Computed values

DFT-HSE06 gives Ag on the Si site in 3C-SiC (space group No. 216) (3C polytype, charge -2, spin 1/2, about C3v symmetry, nucleus: Si with 4 C at 1.84 to 1.91 Å, 1.84 Å from the atom with the most spin, mean of 3 alike) (remark: the isotropic part lacks core polarization) a ²⁹Si isotropic hf coupling (A$_{xx}$ + A$_{yy}$ + A$_{zz}$)/3 of 22.7 MHz and a ²⁹Si anisotropic hyperfine parameter b (with A∥ = a + 2b) of 0.24 MHz. DFT-HSE06 predicts that the S-Zn pair (S$_{Si}$–Zn$_{Si}$) in Si-I (charge +1, spin 1/2, about Cs symmetry, nucleus: Si with 3 Si at 2.33 to 2.35 Å and 1 Zn at 2.34 Å, 3.97 Å from the atom with the most spin) (remark: probably depends on the cell's size; rough, as it's sensitive to the k-mesh; the isotropic part lacks core polarization) has a ²⁹Si isotropic hf coupling (A$_{xx}$ + A$_{yy}$ + A$_{zz}$)/3 of 11.4 MHz and a ²⁹Si anisotropic hyperfine parameter b (with A∥ = a + 2b) of -1.25 MHz. DD-PBE0 on HSE06 geometries predicts that the Si-Ti pair (Si$_{N}$–Ti$_{Si}$) in beta-Si$_3$N$_4$ (charge +2, spin 3/2, on the N site with 3 Si at a mean 1.74 Å, about Cs symmetry, nucleus: Si with 4 N at 1.73 to 1.74 Å, 4.85 Å from the atom with the most spin, mean of 2 alike) (remark: the ground state is unsure; the isotropic part lacks core polarization) has a ²⁹Si isotropic hf coupling (A$_{xx}$ + A$_{yy}$ + A$_{zz}$)/3 of -5.68 MHz and a ²⁹Si anisotropic hyperfine parameter b (with A∥ = a + 2b) of -0.51 MHz.